Simulation summary

Ta3Mo4Sb in R3 by r²SCAN, intrinsic part, bands filled at 300 K -> spin Hall conductivity in r2SCAN with the spin along its own flow 315 ħ/e S/cm, spin Hall conductivity in r2SCAN -694 ħ/e S/cm
K-Pt-Bi compound KPtBi in #187 by r²SCAN, intrinsic part, bands filled at 300 K -> spin Hall conductivity in r2SCAN with the spin along its own flow 403 ħ/e S/cm, spin Hall conductivity in r2SCAN 192 ħ/e S/cm
Mg-Ir-Ag compound Mg2IrAg in #123 by r²SCAN, intrinsic part, bands filled at 300 K -> spin Hall conductivity in r2SCAN with the spin along its own flow 198 ħ/e S/cm, spin Hall conductivity in r2SCAN 415 ħ/e S/cm
Y2Hf2N3 (yttrium hafnium nitride) in #12 by r²SCAN, intrinsic part, bands filled at 300 K -> spin Hall conductivity in r2SCAN with the spin along its own flow 359 ħ/e S/cm, spin Hall conductivity in r2SCAN -427 ħ/e S/cm
Ti4Re4H (titanium rhenium hydride) in #123 by r²SCAN, intrinsic part, bands filled at 300 K -> spin Hall conductivity in r2SCAN with the spin along its own flow 37 ħ/e S/cm, spin Hall conductivity in r2SCAN -232 ħ/e S/cm
PaAs (protactinium arsenide) in #225 by r²SCAN, intrinsic part, bands filled at 300 K -> spin Hall conductivity in r2SCAN with the spin along its own flow 0 ħ/e S/cm, spin Hall conductivity in r2SCAN -299 ħ/e S/cm